First-principles data

formula, symmetry, case, theory, remark, defect formation energy [eV]
Ga2NTa4, "Pbam, orthorhombic", "neutral Ga monovacancy, 28-atom supercell, elemental reference states", PBEsol, -, 3.43
Ge7Nb10, "P-31m, trigonal", "neutral H interstitial, 34-atom host supercell, Nb-rich regime", HSE06, doubtful: it includes the strain energy of another functional's geometry, -0.08